HfTiO₄ (I4₁md, no. 109) by CHGNet 0.3.0 (machine-learned potential) -> V/N 11.7 Å3/atom
W2Al5N7 (P-6m2) by r2SCAN meta-GGA -> theoretical density 7.695 g/cm3, mean nearest-neighbour (NN) spacing 2.086 Å, lattice constant a 2.821 Å, unit cell dimension c 18.81 Å, average of the 6 shortest interatomic distances from the Al site 2.094 Å
Ba₂HgCuO₄ (P4/mmm, no. 123), +1.6% biaxial strain in the (100) plane by DFT (PBEsol) -> V/N 18.4 Å3/atom
RuFeBr₆, ultrathin sheet, -1.6% biaxial strain in its plane by HSE06 hybrid DFT (remark: doubtful) -> net magnetization 0.50 μ_B/atom